Within GGA-PBEsol, In<sub>3</sub>Ni<sub>2</sub> [P-3m1] (under 9 GPa) is found to have a change in cell volume of -6.625 %. Within GGA-PBEsol, As<sub>2</sub>NbSc [P-6m2] (under 10 GPa) is found to have a change in cell volume of -6.723 %. Within GGA-PBEsol, CNTi<sub>2</sub> [R-3m] (under 5 GPa) is found to have a change in cell volume of -1.684 %. Within GGA-PBEsol, MgCd2Mn3Te6 [P4/mmm] (at 3 GPa) is found to have a change in cell volume of -5.003 %. klockmannite copper monoselenide (under 3 GPa) was studied in GGA-PBEsol, where its change in cell volume equals -3.505 %. Within GGA-PBEsol, As<sub>4</sub>Ga<sub>3</sub>In<sub>2</sub>P [R3m] (under 6 GPa) is found to have a change in cell volume of -7.470 %. Ag<sub>2</sub>Si<sub>2</sub>Sr [I4/mmm] (under 4 GPa) was studied in GGA-PBE, where its change in cell volume equals -4.832 %. Hf3Nb3Al2C4 [P3m1] (at 4 GPa) was studied in r²SCAN, where its change in cell volume equals -2.034 %. HfO<sub>4</sub>Sn [R-3m] (under 7.5 GPa) was studied in GGA-PBEsol, where its change in cell volume equals -2.929 %. O<sub>6</sub>PbSr<sub>2</sub>Ti [P4/mmm] (under 6 GPa) was studied in GGA-PBE, where its change in cell volume equals -3.993 %. Within GGA-PBE, Li<sub>2</sub>NbO<sub>6</sub>Ta [R-3] (under 8 GPa) is found to have a change in cell volume of -4.928 %. InBiS2 [P-6m2] (at 1.5 GPa) was studied in GGA-PBEsol, where its change in cell volume equals -4.366 %.